DFT results

CrMo$_3$C$_2$N$_2$ (P3m1) by HSE06 hybrid DFT -> DOS near E$_F$ (about ±0.2 eV) 0.295 states/eV per atom
Ti$_8$Ir$_2$Ga(110) (C2/m), 4.1 Å film by DFT-LDA -> DOS near E$_F$ (about ±0.2 eV) 1.318 states/eV per atom
barium disilicide (BaSi$_2$) (C2/m), (010) facet, 4.2 Å film by MS1 -> DOS near E$_F$ (about ±0.2 eV) 0.174 states/eV per atom
Hf$_2$NbAg(110) (P4/mmm), 4.8 Å film by HSE06 hybrid DFT -> DOS near E$_F$ (about ±0.2 eV) 1.049 states/eV per atom
Ag$_2$CuAl$_2$ (R$\bar{3}$m) by DFT-LDA -> DOS near E$_F$ (about ±0.2 eV) 0.304 states/eV per atom
SrNi$_2$Ga$_2$(100) (P4/nmm), 4.2 Å film by r2SCAN meta-GGA (remark: doubtful) -> DOS near E$_F$ (about ±0.2 eV) 0.440 states/eV per atom
SrAgBi (R$\bar{3}$m) by BLYP -> DOS near E$_F$ (about ±0.2 eV) 0.186 states/eV per atom
Mg$_2$NiCu (Fm$\bar{3}$m) by HSE06 hybrid DFT -> DOS near E$_F$ (about ±0.2 eV) 0.317 states/eV per atom, ⟨v$_F$⟩ 10.61 10⁵ m/s
MgAuSb, (110) thin film, about 11 Å thick (on the ordered crystal's own axes) by HSE06 hybrid DFT -> DOS near E$_F$ (about ±0.2 eV) 0.165 states/eV per atom
C40 tantalum digermanide(0001), 9.0 Å film by DFT (PBEsol) -> DOS near E$_F$ (about ±0.2 eV) 0.683 states/eV per atom
Co3AgCu3 (R3m) by DFT (PBEsol) -> DOS near E$_F$ (about ±0.2 eV) 0.692 states/eV per atom, spin polarisation near the Fermi level -55.76 %, maximum atom-resolved spin moment 1.712 μB
Nb$_2$PdAl$_3$(10$\bar{1}$0) (P6$_3$/mmc), 4.5 Å film by DFT (PBEsol) -> DOS near E$_F$ (about ±0.2 eV) 0.944 states/eV per atom
RuRh3 (Pm-3m) by mBEEF -> DOS near E$_F$ (about ±0.2 eV) 1.131 states/eV per atom, ⟨v$_F$⟩ 5.135 10⁵ m/s
ScZrZn$_2$(010) (Cmcm), 14.0 Å film by HSE06 hybrid DFT -> DOS near E$_F$ (about ±0.2 eV) 0.611 states/eV per atom
NiAuSn$_2$(100) (Pmmn), 7.7 Å film by SCAN+rVV10 -> DOS near E$_F$ (about ±0.2 eV) 0.516 states/eV per atom
TiTaSi, (100) thin film, about 11 Å thick (on the ordered crystal's own axes), with Zr for the outermost Ti by DFT (PBEsol) -> DOS near E$_F$ (about ±0.2 eV) 0.800 states/eV per atom
TiRhAs(10$\bar{1}$0) (P$\bar{6}$2m), 11.1 Å film by HSE06 hybrid DFT -> DOS near E$_F$ (about ±0.2 eV) 0.392 states/eV per atom
Li$_2$SrAg$_2$P$_2$ (R$\bar{3}$m) by MS-B86bl -> DOS near E$_F$ (about ±0.2 eV) 0.090 states/eV per atom
Ta$_2$NbWC$_2$(11$\bar{2}$0) (P3m1), 7.7 Å film by DFT-LDA -> DOS near E$_F$ (about ±0.2 eV) 0.712 states/eV per atom
InSn (P$\bar{6}$m2) by HSE12 -> DOS near E$_F$ (about ±0.2 eV) 0.455 states/eV per atom, ⟨v$_F$⟩ 12.89 10⁵ m/s
TiCu$_2$Al(10$\bar{1}$0) (P6$_3$/mmc), 3.5 Å film by r2SCAN meta-GGA -> DOS near E$_F$ (about ±0.2 eV) 1.040 states/eV per atom
CoAu8 (I4/mmm), (100) surface, 17.4 Å film by r2SCAN meta-GGA (remark: not the ground state; doubtful: the cells may be in different spin or electronic states, so their differences needn't come from the stated change) -> DOS near E$_F$ (about ±0.2 eV) 0.361 states/eV per atom, spin polarisation near the Fermi level -27.53 %, maximum atom-resolved spin moment 2.350 μB
TiPt(110) (P4/mmm), 13.8 Å film by DFT (PBEsol) -> DOS near E$_F$ (about ±0.2 eV) 1.212 states/eV per atom
TaMo2Si6 (C2/m), (100) surface, 5.9 Å film by DFT (PBEsol) -> DOS near E$_F$ (about ±0.2 eV) 0.407 states/eV per atom